First-principles data

| Compound | Symmetry | Case | Method | Result |
|---|---|---|---|---|
| BiTeI | - | sheet, +1.5% biaxial strain in its plane | PBEsol+D3 | energy difference ΔE with respect to the unstrained lattice 2.835 meV atom⁻¹; average in-plane stress (tensile positive) 0.565 N/m |
| AlVSe4 | - | free-standing 2D crystal, +0.75% biaxial strain in its plane | DFT (PBE) | energy difference ΔE with respect to the unstrained lattice 0.837 meV atom⁻¹; average in-plane stress (tensile positive) 0.585 N/m |
| NbMoGe2Si2 | F222 | -2.25% uniaxial strain along [100] | CHGNet 0.3.0 (machine-learned potential) | energy difference ΔE with respect to the unstrained lattice 1.678 meV atom⁻¹; stress along the uniaxial loading direction (positive for tension) -1.483 GPa |
| MgZnF4 | Cmmm | +1.6% uniaxial strain along [010], other dimensions held | DFT (PBE) | energy difference ΔE with respect to the unstrained lattice 1.511 meV atom⁻¹; stress along the uniaxial loading direction (positive for tension) 2.689 GPa |
| Mg2GeSiO6 | R3 | +1% biaxial strain in the (0001) plane | rigid-ion Morse (force field) | energy difference ΔE with respect to the unstrained lattice 2.879 meV atom⁻¹; avg. in-plane stress (+ = tension) 4.732 GPa |
| ScGa2AlO6 | Cm | +0.75% biaxial strain in the (100) plane | DFT (PBE) | energy difference ΔE with respect to the unstrained lattice 0.532 meV atom⁻¹; avg. in-plane stress (+ = tension) 1.246 GPa |
| Ga2AlAs3 | I-4m2 | +3% biaxial strain in the (001) plane, other dimensions held | DFT (PBE) | energy difference ΔE with respect to the unstrained lattice 17.44 meV atom⁻¹; avg. in-plane stress (+ = tension) 3.787 GPa |
| SrCd2As2 | P-3m1 | -2.4% biaxial strain in the (0001) plane | DFT (PBEsol) | energy difference ΔE with respect to the unstrained lattice 12.14 meV atom⁻¹; avg. in-plane stress (+ = tension) -3.194 GPa |